Calculated properties

We ran r2SCAN-D4//ωB97X-D3(BJ) on the gas-phase dissociative electron attachment e⁻ + SnMe3(SiMe3) → SnMe3 + SiMe3⁻ (remark: not checked against measurements) and found that its thermodynamic energy threshold E_thr at 0 K is 2.01 eV. We ran PBE0-D3(BJ)//ωB97X-D3(BJ) on the gas-phase dissociative ionization e⁻ + HfEt(NMe2)2 → Hf(NMe2)2⁺ + C2H5 + 2 e⁻ (remark: not checked against measurements) and found that its thermodynamic energy threshold E_thr at 0 K is 8.40 eV. We ran B2GP-PLYP-D3(BJ)//ωB97X-D3(BJ) on the gas-phase dissociative electron attachment e⁻ + Hf(NH2)2(NMe2)2 → Hf(NH2)2(NMe2)⁻ + NMe2 (remark: not checked against measurements) and found that its thermodynamic energy threshold E_thr at 0 K is 3.84 eV. When the gas-phase ion-pair formation e⁻ + InHBr2 → InHBr⁺ + Br⁻ + e⁻ is calculated with r2SCAN-D4//ωB97X-D3(BJ) (remark: not checked against measurements), the thermodynamic energy threshold E_thr at 0 K is 7.42 eV. We ran r2SCAN-D4//ωB97X-D3(BJ) on the gas-phase dissociative electron attachment e⁻ + MeC≡CMe → CH3CCCH2⁻ + H (parent molecule: 2-butyne) (remark: not checked against measurements) and found that its thermodynamic energy threshold E_thr at 0 K is 3.00 eV. When electron-impact ion-pair formation from gas-phase NbF5(CO) producing NbF5⁻ and CO⁺ is calculated with r2SCAN-D4//ωB97X-D3(BJ) (remark: not checked against measurements), the thermodynamic energy threshold E_thr at 0 K is 12.64 eV. We ran ωB97M-V//ωB97X-D3(BJ) on the F⁻ + CrO2⁺ ion-pair channel of gas-phase CrO2F under electron impact (remark: not checked against measurements; the double hybrid and the other functionals disagree) and found that its thermodynamic energy threshold E_thr at 0 K is 11.31 eV. When the gas-phase ion-pair formation e⁻ + Ru(acac) → Ru⁺ + acac⁻ + e⁻ (acac: acetylacetonato) is calculated with CCSD(T)//ωB97X-D3(BJ) (remark: not checked against measurements; a ground state's spin is unsure; an atom's spin-orbit lowering may be too small), the thermodynamic energy threshold E_thr at 0 K is 7.78 eV.